First-principles data

tetragonal Pt6ZnGa in No. 123
functional: r²SCAN
average QTAIM charge of Pt: -0.30 e
average QTAIM charge of Zn: 0.81 e
average QTAIM charge of Ga: 1.00 e

orthorhombic Mg5NiAg6 in No. 71
functional: r²SCAN
average QTAIM charge of Mg: 1.56 e
average QTAIM charge of Ni: -0.10 e
average QTAIM charge of Ag: -1.28 e

trigonal Rb2Hf(PO4)2 in No. 147
functional: r²SCAN
average QTAIM charge of Rb: 0.89 e
average QTAIM charge of Hf: 2.85 e
average QTAIM charge of P: 3.89 e
average QTAIM charge of O: -1.55 e

orthorhombic Sc2Pt4AlSn in No. 38
functional: r²SCAN
average QTAIM charge of Sc: 1.70 e
average QTAIM charge of Pt: -1.48 e
average QTAIM charge of Al: 1.91 e
average QTAIM charge of Sn: 0.59 e

La2Ni4AlSi3 in P-4m2
functional: r²SCAN
average QTAIM charge of La: 1.51 e
average QTAIM charge of Ni: -0.90 e
average QTAIM charge of Al: 1.47 e
average QTAIM charge of Si: -0.30 e

Ce2ICl5 in Pm
functional: r²SCAN+U
average QTAIM charge of Ce: 2.08 e
average QTAIM charge of I: -0.56 e
average QTAIM charge of Cl: -0.72 e

tetragonal Ba2Mg3In4Ga in No. 115
functional: r²SCAN
average QTAIM charge of Ba: 1.19 e
average QTAIM charge of Mg: 1.28 e
average QTAIM charge of In: -1.42 e
average QTAIM charge of Ga: -0.53 e

tetragonal SrCaZn2Bi4 in No. 107
functional: r²SCAN+rVV10
average QTAIM charge of Sr: 1.37 e
average QTAIM charge of Ca: 1.39 e
average QTAIM charge of Zn: 0.16 e
average QTAIM charge of Bi: -0.77 e

rhombohedral Li3YS3 in No. 148
functional: r²SCAN
average QTAIM charge of Li: 0.88 e
average QTAIM charge of Y: 2.04 e
average QTAIM charge of S: -1.56 e

tetragonal MnIr3 in No. 139
functional: r²SCAN
average QTAIM charge of Mn: 1.01 e
average QTAIM charge of Ir: -0.34 e

tetragonal V4N3 in No. 139
functional: r²SCAN
average QTAIM charge of V: 1.30 e
average QTAIM charge of N: -1.73 e

trigonal NaVTeO6 in No. 163
functional: r²SCAN
average QTAIM charge of Na: 0.91 e
average QTAIM charge of V: 2.38 e
average QTAIM charge of Te: 3.42 e
average QTAIM charge of O: -1.12 e

monoclinic C13H10BrNO in No. 4
functional: r²SCAN+rVV10
average QTAIM charge of C: 0.11 e
average QTAIM charge of H: 0.12 e
average QTAIM charge of O: -1.22 e
average QTAIM charge of N: -1.33 e
average QTAIM charge of Br: -0.10 e

triclinic Hg2RhF8 in No. 2
functional: r²SCAN
average QTAIM charge of Hg: 1.41 e
average QTAIM charge of Rh: 2.04 e
average QTAIM charge of F: -0.61 e

monoclinic Sc4GeSe2S in No. 10
functional: r²SCAN
average QTAIM charge of Sc: 1.62 e
average QTAIM charge of Ge: -1.96 e
average QTAIM charge of Se: -1.45 e
average QTAIM charge of S: -1.62 e

monoclinic K3NdTb2S6 in No. 12
functional: r²SCAN+rVV10
average QTAIM charge of K: 0.80 e
average QTAIM charge of Nd: 1.96 e
average QTAIM charge of Tb: 1.96 e
average QTAIM charge of S: -1.38 e

triclinic Zr2ON2 in No. 1
functional: r²SCAN
average QTAIM charge of Zr: 2.46 e
average QTAIM charge of O: -1.41 e
average QTAIM charge of N: -1.75 e

orthorhombic K5AuO2At2 in No. 55
functional: r²SCAN+rVV10
average QTAIM charge of K: 0.80 e
average QTAIM charge of Au: 0.07 e
average QTAIM charge of O: -1.25 e
average QTAIM charge of At: -0.77 e

K4SrCl6 in R-3c
functional: r²SCAN+rVV10
average QTAIM charge of K: 0.87 e
average QTAIM charge of Sr: 1.57 e
average QTAIM charge of Cl: -0.84 e

La6PtZn5 in Cmmm
functional: r²SCAN
average QTAIM charge of La: 1.22 e
average QTAIM charge of Pt: -1.96 e
average QTAIM charge of Zn: -1.07 e

monoclinic Ti5Te8 in No. 12
functional: r²SCAN+rVV10
average QTAIM charge of Ti: 1.42 e
average QTAIM charge of Te: -0.88 e

triclinic Fe2OsCl8 in No. 1
functional: r²SCAN+U+rVV10
average QTAIM charge of Fe: 1.35 e
average QTAIM charge of Os: 1.51 e
average QTAIM charge of Cl: -0.52 e

tetragonal Sr2MgAu3Sn4 in No. 115
functional: r²SCAN
average QTAIM charge of Sr: 1.44 e
average QTAIM charge of Mg: 1.52 e
average QTAIM charge of Au: -1.16 e
average QTAIM charge of Sn: -0.23 e

orthorhombic Mg6IrBi2 in No. 71
functional: r²SCAN+rVV10
average QTAIM charge of Mg: 1.49 e
average QTAIM charge of Ir: -4.41 e
average QTAIM charge of Bi: -2.25 e

monoclinic C11H18F3NO3 in No. 11
functional: r²SCAN+rVV10
average QTAIM charge of C: 0.47 e
average QTAIM charge of H: 0.10 e
average QTAIM charge of O: -1.24 e
average QTAIM charge of N: -1.11 e
average QTAIM charge of F: -0.68 e

rhombohedral CaCu in No. 166
functional: r²SCAN+rVV10
average QTAIM charge of Ca: 1.01 e
average QTAIM charge of Cu: -1.01 e

La10S19 in P42/n
functional: r²SCAN
average QTAIM charge of La: 1.92 e
average QTAIM charge of S: -1.01 e

ZrCoGa in P-62m
functional: r²SCAN
average QTAIM charge of Zr: 1.50 e
average QTAIM charge of Co: -0.55 e
average QTAIM charge of Ga: -0.95 e

monoclinic AcRhF7 in No. 4
functional: r²SCAN
average QTAIM charge of Rh: 2.08 e
average QTAIM charge of Ac: 2.55 e
average QTAIM charge of F: -0.66 e

monoclinic Tl2Cu2USe4 in No. 12
functional: r²SCAN+rVV10
average QTAIM charge of Tl: 0.57 e
average QTAIM charge of Cu: 0.36 e
average QTAIM charge of U: 1.90 e
average QTAIM charge of Se: -0.94 e

TlCaBr3 in Cmcm
functional: r²SCAN+rVV10
average QTAIM charge of Tl: 0.71 e
average QTAIM charge of Ca: 1.56 e
average QTAIM charge of Br: -0.76 e

triclinic Ba3SrCa2W2O12 in No. 1
functional: r²SCAN
average QTAIM charge of Ba: 1.60 e
average QTAIM charge of Sr: 1.65 e
average QTAIM charge of Ca: 1.57 e
average QTAIM charge of W: 3.13 e
average QTAIM charge of O: -1.32 e